Simulation summary

[rev-vdW-DF2] reaction Rh(hfac)(CO)2* → Rh(CF3C(O)CC(CF3)O)(CO)2* + H* on Rh(111) precovered with 0.6 hfac per nm², 1.57 nm² cell, hfac: hexafluoroacetylacetonate (remark: this method missed its lab check on clean surfaces' barriers): intrinsic activation energy of the surface step, from the adsorbed reactant = 1.31 eV, ETS relative to the gas-phase reactant = -1.93 eV, transition-state destabilisation relative to the clean surface, both energies referenced to the gas (positive = less stable) = 0.09 eV
[RPBE//r2SCAN+rVV10] clean InN(000-1)-2×2 with In adatoms, reaction In(CH3)3(g) → In(CH3)2* + CH3* (dissociative adsorption; In(CH3)2 goes to the N rest atom and CH3 to the In adatom) at an adatom and the nearest rest atom (bare In and bare N), 1.30 nm² cell (remark: not checked against measurements): precursor-state adsorption energy before reaction (negative = bound) = -0.68 eV, reaction energy with the separated reactants as the zero of energy, to the product = -1.97 eV